crystal, symmetry, functional, bulk modulus [GPa]
TiTaSb, I4/mmm, DFT-LDA, 147